First-principles data

Crystal, Symmetry, Case, Theory, Remark, Result
Pd6AlSn2, P-62m, "zinc substitutional on tin, Zn doping level: 16.7%", r²SCAN, -, density of states within about 0.4 eV of the Fermi level 0.371 states/eV per atom
Ge14Sb2Se19, P1, closely spaced dopants, BEEF-vdW, -, density of states within about 0.4 eV of the Fermi level 0.366 states/eV per atom
Sc4AgAl3, Pmmm, "neutral Al vacancy (site 1 of 2), 32-atom cell", r2SCAN+SOC, -, density of states within about 0.4 eV of the Fermi level 0.681 states/eV per atom
ScTiCo2, P4/mmm, "niobium substitutional on scandium, 1/8 substitution", r²SCAN, doubtful, density of states within about 0.4 eV of the Fermi level 0.442 states/eV per atom; spin polarisation near the Fermi level 61.64 %; net spin moment of the cell 10.54 μB; largest spin moment on one atom 1.319 μB
ZrNbAl4, F-43m, "neutral missing niobium atom, 24-atom simulation cell", HSE06, -, density of states within about 0.4 eV of the Fermi level 0.449 states/eV per atom
Au12CuIn3, Amm2, -, PBEsol, -, density of states within about 0.4 eV of the Fermi level 0.307 states/eV per atom
HfTi2Fe3IrRh2Ga3, Cm, -, LDA, -, density of states within about 0.4 eV of the Fermi level 0.331 states/eV per atom
In3Al2N3As2, Cm, -, PBEsol, -, density of states within about 0.4 eV of the Fermi level 0.073 states/eV per atom